At the DFT-HSE06 level, CdIn2Cl4 (Pbam) shows a theoretical smallest direct gap of 2.20 eV and a theoretical band-gap energy (incl. SOC) of 2.18 eV.
At the DFT-HSE06 level, Ba3GeSe4 (Pm, monoclinic) shows a theoretical smallest direct gap of 1.59 eV, a theoretical band-gap energy (incl. SOC) of 1.39 eV and a theoretical minimum direct band gap with spin-orbit coupling of 1.48 eV.